Computed values

According to DFT (r2SCAN), ThBrF3 in Pnma has an E_hull of 0.0 meV per atom, a cohesive energy (E_coh) of 5.81 eV/atom, a ρ_calc of 7.02 g/cm³ and a SOC-corrected formation energy of -3.828 eV/atom.
According to DFT (r2SCAN), EuAuP in P6_3/mmc, no. 194 has an unscreened plasma frequency of 1.59 eV, a r.m.s. Fermi speed of 3.32 ×10⁵ m/s, an electrical resistivity times electron MFP of 67.1 ×10⁻¹⁶ Ω m², a lowest plasma frequency ωp of 1.11 eV, a largest intraband plasma frequency of 1.78 eV and a resistivity scaling figure of merit ρλ for the best axis of 54.6 ×10⁻¹⁶ Ω m².
At the DFT (r2SCAN) level, Ba2CaC6O6N6 in R-3 shows a number of electrons in occupied 5p states per Ba atom of 6.0, a centroid of the occupied Ba 5p PDOS (E_VBM = 0) of -10.30 eV, a number of electrons in occupied 2p states per C atom of 1.8, a centroid of the occupied C 2p PDOS (E_VBM = 0) of -5.81 eV, a number of electrons in occupied 2p states per O atom of 4.9 and a centroid of the occupied O 2p PDOS (E_VBM = 0) of -2.62 eV.
At the DFT (r2SCAN) level, Ca2Rh5AgB2 in P4/mbm, no. 127 shows a zz component of the B electric-field-gradient tensor in its principal axis system of 0.45 ×10²¹ V/m², an EFG asymmetry parameter η at the B site of 0.06, a B NQCC (absolute value) of 0.444 MHz and a highest nuclear quadrupole resonance frequency of boron of 0.222 MHz.
At the DFT (r2SCAN) level, BaHf(PO4)2 in P-3m1 shows a modulus of elasticity in shear of 44.9 GPa, a Young's modulus of elasticity of 112 GPa, a ν of 0.24, a ρ_calc of 4.66 g/cm³, a bulk modulus of 65.2 GPa and an A^U of 0.85.
According to DFT (r2SCAN), Sc8PtGa2 in C2/m, no. 12 has an elastic constant C46 of 5.2 GPa.
According to DFT (r2SCAN), Y2Cu3ZnGa4 in P-4m2, no. 115 has an interband ε2 at 0.5 eV of 45, an interband ε2 at 0.75 eV of 36, an interband ε2 at 1 eV of 25, an interband ε2 at 1.25 eV of 21, an interband ε2 at 1.5 eV of 18 and an interband ε2 at 2 eV of 8.3.
At the DFT (r2SCAN) level, Sc2WFe3 in P63/mmc shows a theoretical energy gap including spin-orbit interaction of 0.00 eV.
At the r²SCAN+U level, natrochalcite-type NaNi2Mo2O10H3 shows a theoretical minimum direct energy gap of 3.41 eV.
According to hybrid DFT (HSE06), Bi2InS4I in C2/m, no. 12 has a theoretical band gap of 2.0 eV.
At the DFT (r2SCAN) level, BaPdAl3 in Cmcm, no. 63 shows a real dielectric function ε1(633 nm) of -4.8 and an imaginary dielectric function ε2(633 nm) of 14.
According to DFT (r2SCAN), Ca3Au4Al2 in C2/m, no. 12 has an intensity reflection coefficient at 450 nm of 60 %, an intensity reflection coefficient at 550 nm of 58 %, an intensity reflection coefficient at 633 nm of 61 % and an intensity reflection coefficient at 650 nm of 62 %.
At the hybrid DFT (HSE06) level, PuS2 in P4/nmm shows a theoretical band gap of 0.0 eV.
According to DFT (r2SCAN), RhSi2O(PO4)3 in P321, no. 150 has a modulus of elasticity in shear of 42.2 GPa, a Young's modulus of elasticity of 97.4 GPa, a ν of 0.15, a ρ_calc of 3.05 g/cm³, a bulk modulus of 46.3 GPa and an A^U of 0.08.
According to DFT (r2SCAN), Mg6IrIn2 in P-62m, no. 189 has an interband ε2 at 0.5 eV of 85, an interband ε2 at 0.75 eV of 63, an interband ε2 at 1 eV of 50, an interband ε2 at 1.25 eV of 29, an interband ε2 at 1.5 eV of 28 and an interband ε2 at 2 eV of 23.
At the DFT (r2SCAN) level, Hf2Rh5Ge in Pbam shows a density of states at the Fermi level of 0.43 per eV per atom.
According to DFT (r2SCAN), diniobium carbide in Pnnm, no. 58 has an average Bader charge of Nb of 0.98 e and an average Bader charge of C of -1.95 e.
At the r²SCAN+rVV10 level, Fr2FeS2 in Ibam, no. 72 shows a formation energy of -1.1 eV/atom.
At the DFT (r2SCAN) level, Hf4GaAlC2 in P-6m2, no. 187 shows a L* (CIELAB colour) of 74, an a* of 2, a CIELAB b* of 5 and a chroma C* of 5.
At the DFT (r2SCAN) level, Cs2TlLaF6 in P2_1/c, no. 14 shows a distance between the nearest lanthanum and fluorine atoms of 2.33 Å, a distance between the nearest thallium and fluorine atoms of 2.73 Å and a distance between the nearest cesium and fluorine atoms of 2.99 Å.
According to DFT (r2SCAN), Hf2Ni4GaAl in P-3m1, no. 164 has a λ at the reflectance dip of 620 nm and a reflectance at the dip minimum of 39 %.
According to DFT (r2SCAN), Y2Ir2Ge in C2/c, no. 15 has an average Bader volume per Y atom of 15.2 Å3, an average Bader volume per Ir atom of 25.2 Å3 and an average Bader volume per Ge atom of 19.6 Å3.
At the r²SCAN+rVV10 level, NaTl3Te2 in C2/m, no. 12 shows an average Bader charge of Na of 0.83 e, an average Bader charge of Tl of 0.35 e and an average Bader charge of Te of -0.94 e.
According to DFT (r2SCAN), Rh7PtGa4 in P-1, no. 2 has a density of states at the Fermi level with spin-orbit coupling of 0.70 per eV per atom.